{"compound": "ScInTe3", "space_group": "Cmc21", "method": "ensemble Monte Carlo (on r2SCAN's valleys corrected by HSE06)", "remark": "with couplings borrowed from higher states, still rising where the simulation ends", "maximum drift velocity of electrons [10⁷ cm/s]": 0.769}